tetragonal RhTi by r2SCAN+D3 => longitudinal sound speed 5.77 km/s, shear-wave speed 2.53 km/s, T_Debye 349 K [measured: RhTi (phase not stated): Debye temperature 383 K (calorimetric)]
rhombohedral potassium iodate by r2SCAN+D4 => computed energy gap 2.9 eV [measured: KIO3 (P1): optical gap 4.02 eV (single crystal, 298 K, optical absorption edge)]